DFT results

r2SCAN predicts that Cu5Fe3 [P21/m] has a volume per atom of 12 Å^3/atom.

r2SCAN+U+rVV10 predicts that PdFeSbO5 [P21] has a volume per atom of 11 Å^3/atom.

r2SCAN+rVV10 predicts that Bi2Ni4S [P-1] has a volume per atom of 17 Å^3/atom.

r2SCAN gives TaAl3Li6F20 [Cmm2] a volume per atom of 10 Å^3/atom.

r2SCAN gives Ga7Pt4 [P-43m] a volume per atom of 19 Å^3/atom.

r2SCAN+rVV10 gives Sn2GeO4 [Pbam] a volume per atom of 16 Å^3/atom.

r2SCAN predicts that W2TaHf [R3m] has a volume per atom of 18 Å^3/atom.

r2SCAN gives RuAl2O5 [P-1] a volume per atom of 10 Å^3/atom.

r2SCAN+D4 predicts that WO2I2 [C2/c] has a volume per atom of 25 Å^3/atom.

r2SCAN+rVV10 gives Ir2RhS5 [P-1] a volume per atom of 16 Å^3/atom.

r2SCAN predicts that LaCa3As3 [P213] has a volume per atom of 26 Å^3/atom.

r2SCAN gives Pt3CaP2F2 [P1] a volume per atom of 16 Å^3/atom.

r2SCAN predicts that HfZrTi2Mn8 [P3m1] has a volume per atom of 15 Å^3/atom.

r2SCAN predicts that TlOsO4 [I41/amd] has a volume per atom of 19 Å^3/atom.

r2SCAN predicts that Sn4Al2Ru [P4/mmm] has a volume per atom of 22 Å^3/atom.

r2SCAN predicts that Al2MgSe4 [P-3m1] has a volume per atom of 25 Å^3/atom.

r2SCAN gives Ru3Si [P63/mmc] a volume per atom of 13 Å^3/atom.

r2SCAN gives Eu3Hf3Sb4 [C2/m] a volume per atom of 30 Å^3/atom.

r2SCAN gives Mo2YN5 [Cmcm] a volume per atom of 11 Å^3/atom.

PBEsol gives SmCr2Si2 [I4/mmm] a volume per atom of 16 Å^3/atom.

HSE06 gives SrCa2BiN3 [C2/m] a volume per atom of 21 Å^3/atom.

r2SCAN+rVV10 gives Bi3Ni3Ti2 [P3112] a volume per atom of 19 Å^3/atom.

r2SCAN gives CuIn3Si2 [P-3m1] a volume per atom of 22 Å^3/atom.

r2SCAN+U gives MnBaO2 [I-42d] a volume per atom of 17 Å^3/atom.